pyrochlore TlTaO₃
functional: r²SCAN
mass per unit volume: 9.50 g/cc
E_compound − E_competing phases: -56 meV/atom
cohesive energy E_c: 6.19 eV atom⁻¹

IrICl₂ (#63)
functional: r²SCAN+rVV10
mass per unit volume: 6.46 g/cc
E_compound − E_competing phases: 104 meV/atom
cohesive energy E_c: 3.39 eV atom⁻¹

Lu₂ScRhC₄ (#71)
functional: r²SCAN
mass per unit volume: 9.09 g/cc
E_compound − E_competing phases: 39 meV/atom
cohesive energy E_c: 6.62 eV atom⁻¹
N(E_F): 0.29 per eV per atom

K3InAl4Te8 (Cc)
functional: r²SCAN
mass per unit volume: 3.94 g/cc
E_compound − E_competing phases: 8 meV/atom
cohesive energy E_c: 3.18 eV atom⁻¹

Ti2NiBe3 (R-3m)
functional: r²SCAN
mass per unit volume: 4.44 g/cc
E_compound − E_competing phases: 14 meV/atom
cohesive energy E_c: 4.55 eV atom⁻¹
N(E_F): 0.82 per eV per atom

Tl₂MgSiSe₄ (#15)
functional: r²SCAN+rVV10
mass per unit volume: 5.76 g/cc
E_compound − E_competing phases: 38 meV/atom
cohesive energy E_c: 3.51 eV atom⁻¹

trimagnesium diarsenide (#60)
functional: r²SCAN
mass per unit volume: 3.33 g/cc
E_compound − E_competing phases: 61 meV/atom
cohesive energy E_c: 2.91 eV atom⁻¹
experimental value: Mg3As2 (cubic, Ia-3): density 3.148 g/cm³ (298 K)

Zr₂BTe (#194)
functional: GGA-PBE
mass per unit volume: 6.89 g/cc
E_compound − E_competing phases: 32 meV/atom
cohesive energy E_c: 6.10 eV atom⁻¹
N(E_F): 0.58 per eV per atom